{"compound": "monoclinic HfO2", "space_group": "P21/c", "system": "In on Hf's site next to Nb on Hf's site, charge -1, spin 1/2, about C1 symmetry, nucleus: Hf with 7 O at 2.04 to 2.24 Å, 4.05 Å from the atom with the most spin", "method": "PBEsol on HSE06 geometries", "remark": "hardly checked against measurements for such a metal; the isotropic part lacks core polarization", "isotropic hyperfine coupling constant of ¹⁷⁷Hf [MHz]": 5.93, "¹⁷⁷Hf anisotropic hyperfine parameter b (A∥ = a + 2b) [MHz]": 0.61}